Simulation summary

r2SCAN+rVV10 with HSE06 band edges predicts that hexagonal Si₃N₄(10-10) on a cubic PbSe(111) substrate has a valence offset (film less substrate) of -1.22 eV and a conduction offset (film less substrate) of 4.26 eV. r2SCAN+rVV10 with HSE06 band edges gives I-42m Cu2ZnSiTe4(001) on P4/nmm Bi2OS2(001) a valence offset (film less substrate) of 1.19 eV and a conduction offset (film less substrate) of 1.13 eV. r2SCAN+rVV10 with HSE06 band edges predicts that loellingite FeAs₂(010) on an orthorhombic Ba₃P₄(010) substrate, coincidence cell 3 has a valence offset (film less substrate) of -0.202 eV and a conduction offset (film less substrate) of 0.0515 eV. r2SCAN+rVV10 with HSE06 band edges gives trigonal CuScS₂(11-20) on a zircon-type ZrSiO₄(100) substrate a valence offset (film less substrate) of 4.21 eV and a conduction offset (film less substrate) of -0.433 eV. r2SCAN+rVV10 with HSE06 band edges predicts that F-43m ErAuSn(110) on P42/mnm SnO2(100) (remark: 4f levels left out) has a valence offset (film less substrate) of 3.57 eV and a conduction offset (film less substrate) of 0.742 eV. r2SCAN+rVV10 with HSE06 band edges predicts that F-43m CdS(110) on R-3m Ba3P2O8(01-15) has a valence offset (film less substrate) of 1.74 eV and a conduction offset (film less substrate) of -3.21 eV. r2SCAN+rVV10 with HSE06 band edges predicts that C2/c PrNbO4(110) on I41/a CaZnF4(101) (remark: 4f levels left out) has a valence offset (film less substrate) of 2.23 eV and a conduction offset (film less substrate) of -0.350 eV. r2SCAN+rVV10 with HSE06 band edges predicts that Fd-3m MgAl2O4(110) on Fd-3m ZnAl2O4(110) has a valence offset (film less substrate) of -0.505 eV and a conduction offset (film less substrate) of 0.726 eV. r2SCAN+rVV10 with HSE06 band edges gives R3c LiNbO3(11-20) on Pnnm CaCl2(100) a valence offset (film less substrate) of -0.897 eV and a conduction offset (film less substrate) of -2.91 eV. r2SCAN+rVV10 with HSE06 band edges gives trigonal Hf₂N₂S(0001) on a monoclinic Te₂O₅(10-1) substrate, coincidence cell 2 a valence offset (film less substrate) of 2.03 eV and a conduction offset (film less substrate) of 0.443 eV. r2SCAN+rVV10 with HSE06 band edges predicts that P63mc ZnS(0001)A [4H polytype] on Fd-3m C(111) has a valence offset (film less substrate) of 0.624 eV and a conduction offset (film less substrate) of -1.24 eV. r2SCAN+rVV10 with HSE06 band edges predicts that tetragonal AgInSe₂(101) on a rhombohedral RbNdS₂(0001) substrate (remark: 4f levels left out) has a valence offset (film less substrate) of -0.923 eV and a conduction offset (film less substrate) of -3.12 eV.